Simulation summary

With r²SCAN, we obtain for orthorhombic ordered Ba1.5Sr0.5Si in Pmc21, No. 26 a rigidity modulus of 12.4 GPa, a Young's modulus of 31.6 GPa, a Poisson's ratio (μ) of 0.28, a density of 4.10 g/cm3, a bulk modulus −V(∂P/∂V) of 23.6 GPa and a universal anisotropy index (5G_V/G_R + K_V/K_R − 6) of 0.46. Calculations on monoclinic MnGdTeO6 in C2/c, No. 15 with r²SCAN+U yield a formation enthalpy of -2.25 eV atom⁻¹. Calculations on rhombohedral WZnMg2O6 in R3, No. 146 with r²SCAN yield a K/μ of 1.84, a longitudinal acoustic velocity of 6.48 km/s, a transverse acoustic velocity of 3.64 km/s, a Debye-averaged speed of sound of 4.05 km/s, a Debye temperature (Θ_D) of 548 K and a minimum phonon thermal conductivity of 1.6 W/m-K. Calculations on Nb2P in Pmma with r²SCAN yield an incompressibility of 211 GPa.